## monoclinic ZrO2, Ti-for-Zr substitution (Ti_Zr), overall spin moment 1 μB when the defect charge is -1, 2 μB when it is -2
r2SCAN meta-GGA results
remark: one charge would lose its carrier to a band; from an extrapolated curve; such values missed their lab check
Franck–Condon shift dFC in charge state -2, from the geometry of charge state -1: 0.47 eV
Huang–Rhys factor on the q = -2 potential energy surface, starting from the q = -1 structure: 8.0

## MoO2I2 adsorbed on Mo(321) precovered with 5.4 Al per nm², 1.11 nm² cell
RPBE//rev-vdW-DF2 results
remark: the same calculation in rev-vdW-DF2 missed its lab check on clean surfaces; it may split as it lands; the clean surface was searched harder than the layer
shift in adsorption energy vs. the clean surface (positive if weaker): 1.23 eV

## cleavage of the Ge–Ge bond in Ge(GeH3)(OH)2-GeH3 (Ge cluster model) by HF in aqueous solution, +1 explicit H2O, [etchant] = 1 M, direct attack, no adduct formed
B3LYP-D4/C-PCM results
remark: this method missed its lab check; ωB97M-V's barriers for Ge and SiGe are far above those from measured etch rates
free energy difference at 25 °C between the two points that fix the ωB97M-V barrier (upper minus lower): 190.0 kJ mol⁻¹

## orthorhombic (Pca2_1) Hf0.5Zr0.5O2(001) ferroelectric capacitor with Mo(110) electrodes at zero bias, 8 cation planes thick, ordered alloy, bcc Mo strained to fit the film, abrupt single-domain model, polarization counted from cubic fluorite, with Nb in place of the metal of the electrode's first plane at its top interface, polarized away from the top interface, at the interface that the polarization points away from
r²SCAN+rVV10 results
remark: not checked against measurements
density of atomic contacts across the interface between film-side O and electrode-side Nb: 22.7 per nm²
minimum O(film)–Nb(electrode) interatomic distance d_min: 2.11 Å
average O(film)–Nb(electrode) bond length: 2.24 Å
density of atomic contacts across the interface between film-side Zr and electrode-side Nb: 15.1 per nm²
minimum Zr(film)–Nb(electrode) interatomic distance d_min: 3.00 Å
average Zr(film)–Nb(electrode) bond length: 3.61 Å

## zinc indium gallium oxide (ZnInGaO4) (R3m, #160), Co-for-Zn substitution (Co_Zn), 1 × 10²⁰ neutral defects per cm³, each with 3 unpaired electrons, ordered configuration, averaged over crystal directions
HSE06 (partly with r²SCAN force constants) + T-matrix and Boltzmann transport results
remark: the same calculation in r2SCAN missed its lab check; leaves out scattering by the defect's spin or reorientation; the real, disordered material conducts heat much less well
lattice thermal conductivity (LTC) at T = 200 K: 42.8 W/m-K
lattice thermal conductivity (LTC) at T = 400 K: 17.1 W/m-K
lattice thermal conductivity (LTC) at T = 600 K: 10.6 W/m-K

## osmium silicide (OsSi) (Pm-3m, #221), Os randomly substituted for Si, 12% Si-site defects, equivalent to 6.1 in every 100 lattice sites, spins initialized ferromagnetically, lattice vibrations neglected, direction-averaged
LDA + Kubo-Greenwood on PBEsol geometries results
remark: spin-orbit coupling, which is left out, would probably raise it; relaxed without spin
residual electrical resistivity of the up-spin subband alone (initial moments taken as spin up): 310 μΩ-cm
spin-resolved residual resistivity for spin opposite to the starting magnetization: 310 μΩ-cm

## (Ca, W) co-doped monoclinic HfO2 (P21/c) with 3.12% Ca and 3.12% W on the cation sites, stress-free, Hf30CaWO64 SQS supercell, one configuration
r²SCAN+rVV10 results
unit-cell angle β: 99.2 °
unit-cell volume per cation site: 34.27 Å3

## a-InZnO (In:Zn = 5:1), In atom (with a share of the trapped electrons; neighbours O at 2.07, 2.15, 2.26, 2.33 and 2.37 Å; nearest metal In at 2.89 Å; 4.11 Å from the defect) at interstitial H (charge -1; as a hydroxyl; nearest metals In at 2.5 Å, In at 2.5 Å, In at 2.6 Å, In at 2.9 Å and In at 2.9 Å)
HSE06 on r²SCAN geometries results
remark: such values missed their lab check, which had only other elements; a learned potential made the glass; the structure isn't a minimum in HSE06; it may ionize in a larger cell; metals trap two of the electrons, and in HSE06 such forms are almost never as stable as charge +1; includes a lasting rearrangement of the glass
QCC C_Q for In-115: 231 MHz
EFG asymmetry parameter η: 0.78

## platinum silicide (Pt2Si) (I4/mmm, #139), under uniaxial tension along [100], all other stress components relaxed
r2SCAN meta-GGA results
remark: this method missed its lab check; the crystal gives way abruptly
ideal tensile strength σ_ideal at the first Cauchy stress maximum: 14.2 GPa

## CF3C(O)CHC(CF)O* → CF2C(O)CHC(CF)O* + F* on Al/Cu-terminated θ-CuAl2(101)
r²SCAN+rVV10//rev-vdW-DF2 results
remark: not checked against measurements
reaction energy with each species adsorbed separately: -0.86 eV

## the aqueous cleavage of the Mo-O bond of MoO2(OH)-OMoO2OH (a cluster model of MoO3) by OH⁻, 1 further explicit water, etchant at 1 mol/L, hydrolysis
B3LYP-D4/C-PCM results
remark: this method missed its lab check; the metal has fewer neighbors than in many solids, so may react far more easily than its film; the metal may hold too few waters; with so few waters the barrier may be far off; ωB97M-V's barriers on metals are below measured ones; forms with a further bridge, which can be much lower, were left out
free energy difference at 25 °C between the two points that fix the ωB97M-V barrier (upper minus lower): 32.0 kJ mol⁻¹

## reaction Rh(C2H4)2(Cp)* + H* → Rh(C2H4)2* + CpH* on Rh(100)
harmonic transition-state theory on rev-vdW-DF2 results
remark: this method missed its lab check on barriers; the path may rise further; the barrier may be far too high, as the path may not begin at the reactant's lowest pose; only an estimate, as no saddle converged
common logarithm of the rate constant of the back reaction in s⁻¹ per site, at 300 °C and unit coverages: 0.5